Relaxed structures from a DFT study of interstitial Ni at the threading edge (a-type) dislocation in SiC (P63mc)

They can include metastable forms and reference structures, such as a clean host or a free molecule. Learned potentials proposed many of the starting structures, and made any amorphous part.

The defect in the dipole's cell (C240NiSi240), relaxed in r2SCAN with forces of up to 0.24 eV/Å left:
481
Lattice="13.9724 -16.1839 0.0157 16.7774 16.1839 -0.0009 0 0 10.0766" pbc="T T T"
Si 13.531 -5.884 0.009
Si 16.621 -5.836 0.011
Si 19.752 -5.734 0.017
Si 3.005 -3.274 0.006
Si 8.899 -3.328 0.011
Si 11.848 -3.197 0.013
Si 14.892 -3.146 0.016
Si 18.03 -3.048 0.024
Si 9.939 -0.52 0.011
Si 12.953 -0.445 0.014
Si 16.011 -0.389 0.027
Si 4.053 2.11 0.013
Si 7.651 2.102 0.026
Si 10.85 2.245 0.007
Si 13.934 2.307 0.006
Si 9.012 4.917 0.004
Si 12.132 4.997 0.002
Si 4.799 -0.775 0.078
Si 7.103 -0.799 0.113
Si 19.171 -0.262 0.122
C 5.953 -3.476 1.849
C 22.651 2.526 1.815
C 19.704 2.626 1.809
C 14.851 -13.966 1.899
C 13.501 -11.274 1.897
C 16.634 -11.31 1.909
C 10.436 -11.249 1.885
C 9.006 -8.588 1.88
C 12.041 -8.604 1.892
C 15.119 -8.588 1.902
C 18.237 -8.558 1.91
C 21.334 -8.531 1.913
C 7.484 -6.009 1.876
C 10.503 -5.958 1.888
C 13.528 -5.905 1.899
C 16.614 -5.845 1.905
C 19.76 -5.71 1.918
C 22.898 -5.747 1.906
C 8.899 -3.358 1.887
C 3.018 -3.27 1.887
C 11.845 -3.221 1.901
C 14.876 -3.166 1.909
C 18.004 -3.05 1.922
C 24.622 -3.078 1.903
C 21.4 -2.917 1.894
C 7.277 -0.751 1.942
C 4.667 -0.687 1.927
C 1.833 -0.495 1.875
C 10.019 -0.539 1.889
C 12.953 -0.455 1.897
C 15.952 -0.397 1.909
C 26.543 -0.413 1.896
C 29.593 -0.445 1.896
C 23.469 -0.318 1.888
C 4.115 2.095 1.898
C 7.513 2.063 1.908
C 10.779 2.219 1.899
C 13.882 2.297 1.892
C 25.505 2.308 1.874
C 28.523 2.251 1.889
C 16.85 2.398 1.873
C 5.824 4.82 1.896
C 8.98 4.893 1.904
C 12.106 4.976 1.895
C 15.16 5.034 1.886
C 24.213 5.044 1.868
C 18.147 5.121 1.872
C 21.19 5.137 1.873
C 22.728 7.649 1.874
C 10.471 7.677 1.895
C 13.565 7.697 1.889
C 16.608 7.721 1.882
C 19.651 7.69 1.876
C 21.199 10.213 1.873
C 18.176 10.327 1.882
C 12.057 10.387 1.888
C 15.137 10.377 1.885
C 16.817 13.029 1.886
C 13.766 13.062 1.886
C 18.951 -0.166 1.989
Si 13.217 -14.86 2.525
Si 11.927 -12.161 2.522
Si 15.024 -12.183 2.523
Si 10.503 -9.49 2.522
Si 13.568 -9.494 2.526
Si 16.674 -9.49 2.529
Si 19.791 -9.503 2.529
Si 9.002 -6.856 2.523
Si 5.948 -6.82 2.52
Si 12.028 -6.836 2.526
Si 15.092 -6.787 2.53
Si 18.214 -6.703 2.533
Si 21.324 -6.667 2.534
Si 4.446 -4.254 2.515
Si 7.45 -4.294 2.517
Si 10.414 -4.208 2.525
Si 13.403 -4.12 2.531
Si 16.499 -4.038 2.537
Si 26.142 -4.008 2.532
Si 22.973 -3.924 2.539
Si 5.965 -1.778 2.512
Si 8.713 -1.612 2.525
Si 3.184 -1.509 2.533
Si 11.555 -1.435 2.527
Si 14.533 -1.376 2.532
Si 24.929 -1.302 2.529
Si 28.008 -1.347 2.529
Si 5.734 0.961 2.47
Si 9.29 1.186 2.509
Si 2.377 1.253 2.505
Si 12.439 1.321 2.52
Si 15.472 1.383 2.521
Si 26.936 1.358 2.521
Si 23.945 1.452 2.513
Si 18.4 1.551 2.489
Si 21.154 1.852 2.525
Si 4.216 3.914 2.502
Si 7.425 3.899 2.504
Si 10.596 4.022 2.515
Si 13.684 4.087 2.519
Si 25.658 4.077 2.515
Si 16.701 4.157 2.514
Si 22.681 4.243 2.512
Si 19.673 4.304 2.509
Si 8.93 6.73 2.519
Si 12.037 6.779 2.519
Si 15.102 6.807 2.518
Si 18.125 6.847 2.517
Si 21.185 6.848 2.518
Si 24.242 6.772 2.516
Si 19.665 9.412 2.519
Si 10.48 9.499 2.518
Si 13.588 9.483 2.518
Si 16.638 9.471 2.519
Si 15.257 12.146 2.518
Si 18.266 12.075 2.52
Si 17.063 14.803 2.515
Si 19.714 -3.82 2.552
Si 17.606 -1.265 2.556
Si 21.898 -1.188 2.59
Ni 20.366 0.066 3.542
C 5.947 -1.867 4.329
C 21.174 1.761 4.306
C 13.264 -14.867 4.424
C 11.947 -12.17 4.418
C 15.041 -12.187 4.424
C 10.509 -9.501 4.413
C 13.574 -9.502 4.422
C 16.679 -9.494 4.431
C 19.794 -9.516 4.438
C 9.002 -6.869 4.405
C 12.024 -6.851 4.418
C 5.943 -6.831 4.4
C 15.084 -6.799 4.43
C 18.213 -6.712 4.44
C 21.324 -6.674 4.441
C 4.439 -4.283 4.387
C 7.45 -4.326 4.392
C 10.407 -4.236 4.408
C 13.375 -4.139 4.425
C 16.468 -4.063 4.44
C 26.16 -4.013 4.433
C 8.736 -1.69 4.405
C 3.226 -1.532 4.407
C 11.505 -1.464 4.421
C 14.458 -1.404 4.427
C 28.054 -1.359 4.423
C 17.458 -1.327 4.443
C 24.955 -1.306 4.42
C 21.839 -1.174 4.429
C 5.668 1.049 4.417
C 9.261 1.182 4.426
C 2.413 1.256 4.416
C 12.386 1.308 4.425
C 26.982 1.345 4.414
C 15.422 1.361 4.423
C 23.99 1.425 4.399
C 18.363 1.501 4.405
C 4.219 3.923 4.413
C 7.415 3.873 4.418
C 10.581 4.01 4.419
C 13.665 4.07 4.418
C 16.689 4.128 4.414
C 25.671 4.062 4.409
C 22.686 4.227 4.392
C 19.668 4.268 4.394
C 8.923 6.715 4.422
C 12.031 6.768 4.419
C 15.1 6.792 4.413
C 18.123 6.829 4.401
C 21.18 6.836 4.395
C 24.243 6.765 4.401
C 19.661 9.399 4.397
C 10.481 9.49 4.423
C 13.595 9.473 4.415
C 16.645 9.46 4.407
C 15.281 12.135 4.41
C 18.283 12.064 4.4
C 17.112 14.787 4.411
C 22.967 -3.923 4.451
C 19.713 -3.812 4.454
Si 14.881 -13.972 5.047
Si 10.447 -11.261 5.041
Si 13.514 -11.284 5.043
Si 16.64 -11.316 5.042
Si 9.004 -8.599 5.041
Si 12.041 -8.615 5.044
Si 15.117 -8.598 5.046
Si 18.236 -8.57 5.049
Si 7.478 -6.029 5.042
Si 10.494 -5.977 5.045
Si 13.514 -5.919 5.048
Si 5.948 -3.522 5.047
Si 3.043 -3.285 5.035
Si 11.811 -3.24 5.047
Si 4.78 -0.706 5.003
Si 26.593 -0.421 5.043
Si 23.486 -0.318 5.033
Si 7.503 2.021 5.042
Si 4.113 2.109 5.023
Si 10.753 2.211 5.043
Si 28.556 2.24 5.045
Si 13.846 2.279 5.048
Si 25.532 2.291 5.04
Si 19.74 2.539 5.045
Si 22.635 2.482 5.023
Si 5.822 4.808 5.033
Si 8.971 4.869 5.031
Si 12.095 4.963 5.038
Si 15.152 5.015 5.041
Si 24.213 5.031 5.037
Si 18.152 5.093 5.04
Si 21.185 5.112 5.024
Si 22.722 7.636 5.037
Si 10.47 7.665 5.036
Si 13.567 7.686 5.038
Si 16.613 7.706 5.038
Si 19.65 7.678 5.036
Si 21.195 10.197 5.039
Si 18.186 10.318 5.036
Si 12.069 10.381 5.037
Si 15.152 10.368 5.037
Si 16.849 13.02 5.036
Si 13.799 13.055 5.034
Si 21.332 -8.543 5.051
Si 16.6 -5.86 5.053
Si 22.904 -5.753 5.055
Si 19.754 -5.724 5.051
Si 8.887 -3.415 5.05
Si 14.832 -3.18 5.051
Si 17.953 -3.07 5.065
Si 24.643 -3.076 5.05
Si 21.398 -2.905 5.071
Si 7.25 -1.01 5.097
Si 9.947 -0.559 5.068
Si 1.91 -0.505 5.057
Si 12.878 -0.474 5.055
Si 29.654 -0.454 5.052
Si 15.854 -0.418 5.063
Si 18.76 -0.228 5.079
Si 16.825 2.363 5.059
C 14.869 -13.967 6.941
C 13.507 -11.271 6.933
C 16.631 -11.307 6.937
C 10.444 -11.246 6.926
C 9.008 -8.576 6.921
C 12.041 -8.596 6.931
C 15.116 -8.588 6.94
C 18.235 -8.573 6.948
C 21.334 -8.543 6.95
C 7.484 -5.997 6.916
C 10.493 -5.944 6.926
C 13.518 -5.899 6.938
C 5.949 -3.499 6.908
C 3.037 -3.282 6.904
C 8.865 -3.347 6.916
C 11.809 -3.217 6.931
C 14.852 -3.167 6.942
C 24.6 -3.062 6.947
C 5.125 -0.784 6.877
C 6.763 -0.806 6.892
C 2.034 -0.51 6.938
C 9.796 -0.545 6.946
C 12.856 -0.464 6.942
C 29.679 -0.451 6.94
C 26.601 -0.419 6.933
C 18.905 -0.325 6.932
C 23.554 -0.332 6.912
C 4.11 2.114 6.927
C 7.585 2.093 6.939
C 10.795 2.232 6.939
C 28.546 2.247 6.933
C 13.876 2.291 6.938
C 16.872 2.347 6.939
C 25.526 2.303 6.923
C 22.639 2.545 6.886
C 19.749 2.566 6.904
C 5.832 4.8 6.935
C 8.996 4.904 6.927
C 12.111 4.985 6.93
C 15.168 5.026 6.927
C 18.162 5.112 6.914
C 24.214 5.059 6.912
C 21.186 5.171 6.892
C 10.471 7.685 6.932
C 13.569 7.702 6.928
C 16.615 7.722 6.92
C 19.648 7.706 6.911
C 22.726 7.67 6.912
C 21.196 10.221 6.912
C 18.181 10.335 6.915
C 12.055 10.397 6.931
C 15.146 10.383 6.924
C 16.846 13.031 6.919
C 13.779 13.066 6.923
C 16.61 -5.851 6.95
C 19.749 -5.736 6.951
C 22.88 -5.731 6.954
C 17.99 -3.076 6.961
C 21.305 -2.867 6.972
C 15.89 -0.413 6.95
Si 4.574 -2.494 7.546
Si 22.326 0.847 7.537
Si 24.139 3.328 7.548
Si 21.202 3.476 7.54
Si 16.525 -13.109 7.57
Si 13.36 -13.048 7.566
Si 11.993 -10.368 7.563
Si 15.084 -10.39 7.566
Si 18.23 -10.428 7.569
Si 8.97 -10.31 7.56
Si 7.491 -7.712 7.561
Si 10.523 -7.7 7.564
Si 13.567 -7.69 7.566
Si 16.66 -7.671 7.57
Si 19.776 -7.606 7.571
Si 22.878 -7.584 7.573
Si 5.955 -5.182 7.563
Si 8.961 -5.093 7.568
Si 11.965 -5.002 7.566
Si 15.019 -4.966 7.57
Si 18.128 -4.887 7.575
Si 24.489 -4.862 7.568
Si 21.309 -4.769 7.574
Si 7.336 -2.542 7.571
Si 10.24 -2.327 7.568
Si 13.249 -2.254 7.569
Si 16.317 -2.2 7.577
Si 26.256 -2.191 7.565
Si 19.496 -2.068 7.585
Si 23.074 -2.077 7.567
Si 3.754 0.341 7.567
Si 8.081 0.339 7.589
Si 0.56 0.446 7.559
Si 11.225 0.454 7.575
Si 14.284 0.511 7.579
Si 25.16 0.54 7.561
Si 28.21 0.48 7.567
Si 17.292 0.578 7.598
Si 20.105 0.873 7.558
Si 5.841 2.929 7.571
Si 9.126 3.095 7.561
Si 12.28 3.193 7.565
Si 27.078 3.174 7.562
Si 15.324 3.25 7.568
Si 18.255 3.38 7.556
Si 7.39 5.779 7.556
Si 10.523 5.864 7.557
Si 13.618 5.915 7.559
Si 16.645 5.97 7.558
Si 19.662 5.99 7.555
Si 22.719 5.956 7.555
Si 21.19 8.509 7.557
Si 12.023 8.598 7.556
Si 15.099 8.612 7.557
Si 18.143 8.591 7.556
Si 19.727 11.157 7.556
Si 13.635 11.286 7.554
Si 16.704 11.262 7.555
Si 18.421 13.901 7.555
Si 15.38 13.96 7.553
C 8.961 -10.303 9.441
C 7.495 -7.695 9.44
C 5.96 -5.151 9.434
C 4.518 -2.479 9.428
C 7.395 -2.5 9.438
C 3.564 0.37 9.435
C 8.278 0.379 9.445
C 22.044 0.858 9.431
C 27.043 3.188 9.447
C 15.365 3.27 9.45
C 24.112 3.334 9.414
C 18.289 3.392 9.416
C 21.206 3.529 9.402
C 16.655 5.98 9.442
C 19.665 6.01 9.434
C 22.724 5.976 9.432
C 21.195 8.522 9.438
C 15.096 8.621 9.449
C 18.139 8.6 9.443
C 19.713 11.164 9.445
C 16.687 11.273 9.449
C 18.371 13.913 9.446
C 15.333 13.969 9.448
C 14.434 -15.724 9.459
C 16.496 -13.099 9.473
C 13.324 -13.037 9.461
C 11.981 -10.358 9.455
C 15.075 -10.381 9.467
C 18.231 -10.428 9.476
C 10.526 -7.69 9.451
C 13.57 -7.677 9.463
C 16.666 -7.662 9.472
C 19.776 -7.595 9.479
C 22.879 -7.579 9.476
C 8.979 -5.074 9.451
C 11.983 -4.984 9.461
C 15.039 -4.95 9.469
C 18.145 -4.872 9.479
C 24.477 -4.857 9.469
C 21.313 -4.772 9.479
C 10.293 -2.301 9.457
C 13.304 -2.236 9.466
C 16.377 -2.183 9.478
C 26.21 -2.184 9.466
C 19.572 -2.061 9.51
C 23.028 -2.082 9.47
C 11.336 0.478 9.456
C 14.382 0.532 9.466
C 28.128 0.49 9.459
C 17.447 0.601 9.486
C 25.037 0.554 9.455
C 20.41 0.882 9.453
C 5.846 2.889 9.469
C 9.159 3.113 9.468
C 12.321 3.21 9.461
C 7.391 5.781 9.464
C 10.534 5.875 9.461
C 13.631 5.928 9.453
C 12.021 8.606 9.455
C 13.617 11.295 9.451
Si 22.585 2.542 10.038
Si 19.813 2.577 10.044
Si 14.819 -13.961 10.086
Si 13.487 -11.263 10.084
Si 16.615 -11.301 10.088
Si 10.425 -11.235 10.078
Si 9.002 -8.568 10.079
Si 12.037 -8.587 10.082
Si 15.114 -8.578 10.086
Si 18.235 -8.567 10.088
Si 21.334 -8.535 10.09
Si 7.485 -5.975 10.081
Si 10.503 -5.935 10.083
Si 22.883 -5.733 10.084
Si 5.95 -3.435 10.065
Si 24.577 -3.051 10.082
Si 21.322 -2.909 10.075
Si 1.903 -0.497 10.069
Si 26.505 -0.403 10.084
Si 29.596 -0.441 10.086
Si 23.355 -0.29 10.085
Si 25.472 2.319 10.071
Si 28.496 2.257 10.08
Si 16.933 2.377 10.075
Si 5.832 4.8 10.073
Si 15.188 5.042 10.076
Si 18.183 5.12 10.072
Si 24.197 5.059 10.069
Si 21.191 5.191 10.077
Si 10.478 7.692 10.075
Si 13.573 7.713 10.075
Si 16.619 7.729 10.076
Si 19.653 7.721 10.077
Si 22.731 7.682 10.076
Si 21.201 10.242 10.077
Si 18.172 10.34 10.077
Si 12.047 10.406 10.072
Si 15.135 10.392 10.074
Si 16.81 13.043 10.076
Si 13.747 13.078 10.072

The defect in the dipole's cell (C240NiSi240, charge -2), relaxed in r2SCAN:
481
Lattice="13.9724 -16.1839 0.0157 16.7774 16.1839 -0.0009 0 0 10.0766" pbc="T T T"
Si 3.009 -3.275 0.006
Si 8.902 -3.332 0.011
Si 11.852 -3.195 0.012
Si 14.901 -3.136 0.016
Si 18.042 -3.032 0.025
Si 9.941 -0.521 0.011
Si 12.956 -0.439 0.015
Si 16.016 -0.377 0.033
Si 4.052 2.113 0.008
Si 7.645 2.101 0.023
Si 10.845 2.245 0.008
Si 13.929 2.311 0.013
Si 16.927 2.379 0.018
Si 9.006 4.917 0.002
Si 12.125 4.998 0.004
Si 15.18 5.045 0.009
Si 18.178 5.113 0.011
Si 21.183 5.177 0.012
Si 16.616 7.726 0.005
Si 19.651 7.713 0.006
Si 18.172 10.337 0.003
Si 4.805 -0.775 0.077
Si 7.108 -0.804 0.113
Si 19.169 -0.251 0.161
C 22.614 2.485 1.844
C 19.712 2.596 1.843
C 14.852 -13.963 1.895
C 10.431 -11.252 1.883
C 13.499 -11.272 1.893
C 16.631 -11.307 1.905
C 8.998 -8.597 1.882
C 12.038 -8.605 1.891
C 15.118 -8.584 1.899
C 18.236 -8.556 1.905
C 21.333 -8.537 1.907
C 7.482 -6.014 1.877
C 10.502 -5.964 1.888
C 13.528 -5.903 1.897
C 16.618 -5.838 1.901
C 22.912 -5.77 1.9
C 19.768 -5.712 1.91
C 5.956 -3.478 1.851
C 8.902 -3.366 1.887
C 3.024 -3.269 1.888
C 11.845 -3.223 1.901
C 14.878 -3.161 1.908
C 24.64 -3.092 1.897
C 18.014 -3.039 1.921
C 21.445 -2.976 1.867
C 7.285 -0.761 1.939
C 4.674 -0.685 1.925
C 1.843 -0.493 1.872
C 10.018 -0.543 1.889
C 12.944 -0.452 1.898
C 15.934 -0.387 1.91
C 26.581 -0.415 1.887
C 29.612 -0.444 1.891
C 23.565 -0.334 1.851
C 4.11 2.098 1.894
C 7.5 2.059 1.905
C 10.766 2.218 1.899
C 13.867 2.303 1.896
C 25.506 2.303 1.869
C 28.526 2.252 1.884
C 16.836 2.414 1.888
C 5.818 4.82 1.892
C 8.972 4.889 1.902
C 12.097 4.975 1.896
C 15.148 5.044 1.892
C 24.196 5.025 1.873
C 18.146 5.116 1.885
C 21.182 5.126 1.882
C 22.723 7.642 1.878
C 10.472 7.668 1.892
C 13.562 7.699 1.89
C 16.608 7.72 1.887
C 19.651 7.687 1.883
C 21.2 10.21 1.876
C 18.179 10.326 1.885
C 12.063 10.38 1.885
C 15.141 10.376 1.886
C 16.825 13.029 1.885
C 13.778 13.059 1.883
C 18.921 -0.135 2.02
Si 13.218 -14.859 2.52
Si 11.922 -12.162 2.518
Si 15.021 -12.18 2.519
Si 10.499 -9.495 2.52
Si 13.567 -9.491 2.523
Si 16.674 -9.484 2.524
Si 19.79 -9.499 2.523
Si 9 -6.865 2.523
Si 5.947 -6.829 2.523
Si 12.03 -6.837 2.525
Si 15.098 -6.778 2.526
Si 18.222 -6.693 2.526
Si 21.33 -6.666 2.527
Si 4.449 -4.257 2.516
Si 7.453 -4.3 2.517
Si 10.419 -4.213 2.525
Si 13.411 -4.114 2.53
Si 16.514 -4.021 2.536
Si 26.148 -4.014 2.528
Si 22.98 -3.937 2.533
Si 19.742 -3.799 2.543
Si 5.971 -1.778 2.512
Si 8.719 -1.62 2.524
Si 3.192 -1.508 2.532
Si 11.556 -1.435 2.528
Si 14.533 -1.367 2.534
Si 24.966 -1.31 2.518
Si 28.029 -1.347 2.523
Si 21.981 -1.212 2.527
Si 5.721 0.97 2.469
Si 9.282 1.181 2.508
Si 2.376 1.256 2.501
Si 12.432 1.323 2.523
Si 15.467 1.394 2.533
Si 23.939 1.432 2.504
Si 26.934 1.354 2.516
Si 18.387 1.556 2.548
Si 4.212 3.918 2.498
Si 7.418 3.899 2.5
Si 10.589 4.022 2.514
Si 13.678 4.09 2.523
Si 25.648 4.066 2.512
Si 16.69 4.161 2.527
Si 22.658 4.2 2.523
Si 19.672 4.273 2.529
Si 8.928 6.728 2.515
Si 12.034 6.776 2.519
Si 15.097 6.81 2.524
Si 18.124 6.838 2.526
Si 21.181 6.832 2.525
Si 24.232 6.753 2.519
Si 19.666 9.406 2.523
Si 10.483 9.489 2.514
Si 13.588 9.481 2.517
Si 16.64 9.468 2.522
Si 15.263 12.145 2.517
Si 18.27 12.074 2.521
Si 17.074 14.804 2.513
Si 17.606 -1.239 2.572
Si 21.123 1.7 2.566
Ni 20.448 -0.135 3.485
C 5.953 -1.866 4.329
C 13.264 -14.865 4.42
C 11.943 -12.169 4.414
C 15.038 -12.185 4.42
C 10.507 -9.504 4.412
C 13.574 -9.5 4.419
C 16.678 -9.49 4.426
C 19.791 -9.515 4.433
C 9.001 -6.875 4.406
C 12.026 -6.851 4.416
C 5.944 -6.835 4.403
C 15.089 -6.791 4.427
C 18.216 -6.707 4.433
C 21.328 -6.681 4.435
C 4.443 -4.284 4.389
C 7.453 -4.33 4.393
C 10.412 -4.24 4.408
C 13.381 -4.135 4.424
C 16.479 -4.045 4.438
C 22.995 -3.968 4.443
C 26.174 -4.019 4.428
C 19.732 -3.807 4.444
C 8.743 -1.699 4.404
C 3.234 -1.529 4.407
C 11.506 -1.463 4.422
C 14.456 -1.393 4.429
C 28.077 -1.359 4.418
C 21.99 -1.261 4.352
C 25.007 -1.31 4.412
C 5.654 1.053 4.415
C 9.247 1.178 4.426
C 2.41 1.259 4.413
C 12.364 1.312 4.428
C 26.978 1.347 4.41
C 15.383 1.375 4.434
C 23.971 1.416 4.391
C 18.263 1.598 4.438
C 21.091 1.696 4.369
C 4.213 3.926 4.409
C 7.407 3.871 4.415
C 10.571 4.01 4.419
C 13.651 4.076 4.423
C 25.664 4.057 4.407
C 16.654 4.169 4.424
C 22.667 4.204 4.4
C 19.645 4.289 4.408
C 8.921 6.713 4.418
C 12.03 6.765 4.419
C 15.088 6.808 4.418
C 18.114 6.842 4.409
C 21.177 6.833 4.403
C 24.236 6.753 4.405
C 19.663 9.399 4.401
C 10.493 9.473 4.419
C 13.598 9.476 4.415
C 16.646 9.466 4.409
C 15.289 12.137 4.409
C 18.289 12.065 4.401
C 17.123 14.788 4.408
C 17.455 -1.287 4.451
Si 14.876 -13.97 5.042
Si 10.436 -11.267 5.038
Si 13.509 -11.282 5.039
Si 16.636 -11.31 5.037
Si 8.997 -8.609 5.041
Si 12.038 -8.616 5.042
Si 15.117 -8.59 5.042
Si 18.237 -8.56 5.043
Si 21.332 -8.538 5.044
Si 7.478 -6.035 5.043
Si 10.496 -5.982 5.044
Si 13.518 -5.913 5.045
Si 16.609 -5.842 5.047
Si 22.917 -5.766 5.046
Si 19.763 -5.706 5.038
Si 5.952 -3.524 5.047
Si 3.048 -3.285 5.035
Si 11.817 -3.239 5.045
Si 14.843 -3.166 5.047
Si 24.65 -3.08 5.035
Si 21.444 -2.894 5.038
Si 4.788 -0.702 5.001
Si 29.661 -0.454 5.048
Si 23.503 -0.351 5
Si 26.606 -0.427 5.034
Si 18.842 -0.148 4.986
Si 7.496 2.019 5.04
Si 4.107 2.113 5.019
Si 10.744 2.21 5.043
Si 28.548 2.238 5.039
Si 25.508 2.28 5.03
Si 22.57 2.437 5.016
Si 19.691 2.544 5.046
Si 5.818 4.812 5.029
Si 8.966 4.87 5.028
Si 12.089 4.962 5.039
Si 15.135 5.033 5.047
Si 24.192 5.01 5.037
Si 18.135 5.101 5.047
Si 21.17 5.099 5.031
Si 22.717 7.627 5.04
Si 10.473 7.661 5.033
Si 13.562 7.693 5.039
Si 16.608 7.711 5.042
Si 19.648 7.673 5.04
Si 21.197 10.194 5.041
Si 18.188 10.317 5.037
Si 12.071 10.38 5.033
Si 15.153 10.37 5.037
Si 16.854 13.02 5.034
Si 13.804 13.056 5.029
Si 8.893 -3.422 5.05
Si 17.971 -3.023 5.054
Si 7.262 -1.02 5.099
Si 9.95 -0.561 5.067
Si 1.915 -0.504 5.054
Si 12.884 -0.47 5.054
Si 15.873 -0.406 5.061
Si 13.832 2.281 5.053
Si 16.78 2.404 5.074
C 14.868 -13.965 6.937
C 13.504 -11.269 6.929
C 16.628 -11.304 6.933
C 10.439 -11.248 6.924
C 9.005 -8.581 6.922
C 12.039 -8.596 6.929
C 15.116 -8.583 6.936
C 18.234 -8.569 6.942
C 21.331 -8.543 6.944
C 7.484 -6.001 6.917
C 10.494 -5.947 6.926
C 13.52 -5.896 6.936
C 16.613 -5.843 6.946
C 19.751 -5.732 6.94
C 22.886 -5.738 6.947
C 5.952 -3.501 6.909
C 8.868 -3.351 6.916
C 3.041 -3.282 6.905
C 11.811 -3.216 6.93
C 14.855 -3.16 6.94
C 24.609 -3.064 6.936
C 5.129 -0.785 6.875
C 6.767 -0.808 6.89
C 2.039 -0.508 6.936
C 9.795 -0.546 6.944
C 12.853 -0.459 6.942
C 26.611 -0.418 6.925
C 29.686 -0.45 6.936
C 18.893 -0.304 6.907
C 23.559 -0.334 6.897
C 4.107 2.116 6.923
C 7.579 2.092 6.937
C 10.783 2.233 6.94
C 28.545 2.248 6.928
C 13.859 2.299 6.944
C 25.519 2.302 6.916
C 22.625 2.538 6.889
C 19.728 2.576 6.92
C 5.827 4.802 6.93
C 8.989 4.904 6.924
C 12.102 4.987 6.932
C 15.154 5.036 6.936
C 18.15 5.117 6.926
C 24.206 5.051 6.915
C 21.178 5.166 6.902
C 10.469 7.683 6.929
C 13.564 7.706 6.93
C 16.61 7.726 6.925
C 19.646 7.705 6.917
C 22.723 7.665 6.916
C 21.197 10.219 6.914
C 18.183 10.335 6.918
C 12.057 10.397 6.928
C 15.147 10.385 6.924
C 16.851 13.032 6.918
C 13.785 13.067 6.919
C 17.996 -3.063 6.956
C 21.319 -2.863 6.952
C 15.883 -0.402 6.952
C 16.842 2.365 6.959
Si 4.578 -2.495 7.546
Si 25.157 0.536 7.546
Si 22.314 0.835 7.53
Si 24.12 3.314 7.549
Si 15.382 13.961 7.549
Si 16.521 -13.106 7.565
Si 13.355 -13.048 7.561
Si 11.987 -10.369 7.56
Si 15.081 -10.385 7.562
Si 18.228 -10.421 7.564
Si 8.959 -10.32 7.56
Si 7.487 -7.719 7.562
Si 10.52 -7.704 7.563
Si 13.566 -7.686 7.563
Si 16.662 -7.66 7.565
Si 19.777 -7.595 7.563
Si 22.877 -7.581 7.568
Si 5.956 -5.186 7.564
Si 8.961 -5.097 7.568
Si 11.967 -5.001 7.564
Si 15.024 -4.956 7.566
Si 18.136 -4.869 7.567
Si 24.49 -4.86 7.561
Si 21.315 -4.758 7.556
Si 7.34 -2.546 7.57
Si 10.244 -2.327 7.567
Si 13.255 -2.249 7.567
Si 16.326 -2.184 7.573
Si 26.256 -2.189 7.558
Si 23.076 -2.075 7.553
Si 19.498 -2.031 7.57
Si 3.756 0.342 7.564
Si 8.084 0.339 7.587
Si 0.562 0.447 7.555
Si 11.227 0.455 7.574
Si 14.287 0.518 7.579
Si 28.21 0.479 7.561
Si 17.302 0.583 7.59
Si 20.091 0.876 7.558
Si 5.838 2.932 7.567
Si 9.121 3.096 7.56
Si 12.273 3.195 7.567
Si 27.068 3.169 7.555
Si 15.312 3.255 7.582
Si 18.24 3.38 7.574
Si 21.187 3.464 7.551
Si 7.386 5.783 7.552
Si 10.518 5.865 7.556
Si 13.61 5.919 7.563
Si 22.71 5.945 7.559
Si 16.637 5.971 7.567
Si 19.655 5.982 7.563
Si 21.187 8.503 7.56
Si 12.02 8.6 7.555
Si 15.096 8.613 7.559
Si 18.141 8.588 7.56
Si 19.728 11.155 7.557
Si 13.634 11.288 7.552
Si 16.704 11.262 7.555
Si 18.424 13.901 7.554
C 8.953 -10.31 9.443
C 7.491 -7.7 9.442
C 5.96 -5.153 9.436
C 4.522 -2.48 9.429
C 7.397 -2.505 9.437
C 3.569 0.37 9.433
C 8.276 0.378 9.444
C 25.054 0.555 9.437
C 22.046 0.844 9.432
C 27.041 3.186 9.442
C 24.1 3.323 9.422
C 18.284 3.393 9.436
C 21.199 3.519 9.417
C 19.66 6.007 9.443
C 22.717 5.97 9.437
C 21.193 8.52 9.442
C 18.138 8.599 9.448
C 19.715 11.164 9.446
C 13.619 11.295 9.449
C 16.689 11.273 9.449
C 18.377 13.914 9.445
C 15.339 13.969 9.445
C 14.442 -15.723 9.455
C 16.495 -13.097 9.469
C 13.324 -13.036 9.456
C 11.978 -10.358 9.453
C 15.073 -10.378 9.463
C 18.227 -10.426 9.471
C 10.522 -7.694 9.451
C 13.568 -7.676 9.461
C 16.665 -7.658 9.467
C 19.775 -7.595 9.471
C 22.878 -7.585 9.47
C 8.978 -5.078 9.451
C 11.982 -4.985 9.46
C 15.04 -4.945 9.466
C 18.149 -4.866 9.473
C 24.48 -4.86 9.463
C 21.319 -4.781 9.46
C 10.293 -2.303 9.456
C 13.304 -2.233 9.465
C 16.38 -2.176 9.477
C 26.218 -2.184 9.46
C 19.581 -2.055 9.51
C 23.04 -2.087 9.458
C 11.331 0.48 9.455
C 14.374 0.54 9.467
C 28.14 0.492 9.452
C 17.44 0.613 9.488
C 20.409 0.876 9.459
C 5.84 2.89 9.465
C 9.15 3.112 9.467
C 12.309 3.214 9.463
C 15.351 3.28 9.462
C 7.386 5.78 9.459
C 10.527 5.874 9.46
C 13.621 5.932 9.457
C 16.649 5.981 9.451
C 12.018 8.606 9.454
C 15.094 8.622 9.452
Si 14.818 -13.959 10.081
Si 13.485 -11.262 10.08
Si 16.613 -11.297 10.083
Si 10.418 -11.24 10.076
Si 8.996 -8.577 10.08
Si 12.036 -8.588 10.08
Si 15.114 -8.573 10.082
Si 18.235 -8.561 10.083
Si 21.332 -8.533 10.085
Si 7.484 -5.981 10.082
Si 10.504 -5.939 10.083
Si 13.535 -5.88 10.083
Si 16.628 -5.825 10.084
Si 19.758 -5.727 10.087
Si 22.884 -5.735 10.079
Si 5.953 -3.438 10.065
Si 24.579 -3.051 10.08
Si 21.331 -2.918 10.069
Si 1.908 -0.496 10.066
Si 26.512 -0.402 10.078
Si 29.602 -0.439 10.082
Si 23.374 -0.292 10.077
Si 25.465 2.312 10.067
Si 28.493 2.256 10.075
Si 22.568 2.521 10.064
Si 19.807 2.563 10.077
Si 5.829 4.803 10.069
Si 24.185 5.044 10.075
Si 10.474 7.69 10.073
Si 13.568 7.714 10.077
Si 22.726 7.672 10.08
Si 21.201 10.237 10.08
Si 12.045 10.406 10.07
Si 15.134 10.391 10.075
Si 16.813 13.043 10.076
Si 13.749 13.079 10.07
